Calculated properties

Within r²SCAN+U, MgV2O2F6 in No. 5 is found to have a net spin moment of 0.18 μB per atom.